DFT results

compound  space group  case  method  result
NbNi2  I4/mmm  neutral antisite Ni on the Nb sublattice (NiNb), 27 atoms/cell  DFT (PBEsol)  D(E) averaged from about 0.4 eV below to about 0.4 eV above EF 0.759 states/eV per atom
Ti2ZnAl3  P63/mmc  -  DFT (PBEsol)  D(E) averaged from about 0.4 eV below to about 0.4 eV above EF 0.674 states/eV per atom
Ba3Mn2CoO9  R3m  neutral Ba vacancy (site 2 of 3), 30-atom cell  r2SCAN meta-GGA  D(E) averaged from about 0.4 eV below to about 0.4 eV above EF 0.266 states/eV per atom; spin polarisation of the electronic states near the Fermi level -73.49 %; total spin moment per cell 4 Bohr magnetons; maximum spin magnetic moment on a single atom 2.541 Bohr magnetons
Zr3Zn3N  Fd-3m  As substituting for Zn (6-fold site), 1 in 12  HSE06 hybrid DFT  D(E) averaged from about 0.4 eV below to about 0.4 eV above EF 0.458 states/eV per atom